Calculated properties

compound & symmetry & case & functional & calculated band gap [eV] \\
\hline
epsilon-Ni3N & - & -2% axial strain in the [11-20] direction & r²SCAN & 0.0 \\
C5H10CdN4O4S2 & P212121, #19 & pressurized to 4 GPa & rVV10 & 3.6 \\